{"formula": "clean W(110) surface", "case": "surface W atom (bonded to 10 W, and to N of the adsorbate; 0.1 Å above the adsorbate-free surface's top heavy atom; one of 4 alike) beside the adsorbed product of the step N2H4 → NH2* + NH2* (N2H4 dissociates at its N-N bond), surface coverage 0.88 nm⁻²", "xc": "PBEsol ΔSCF on r2SCAN+rVV10 geometries", "remark": "its lab check passed, but had no case like this; the product may have lower forms", "W 4f7/2 binding energy (referenced to the Fermi level, calibrated to one measured line) [eV]": 31.22, "ΔBE(W 4f7/2) vs. the substrate peak [eV]": -0.17}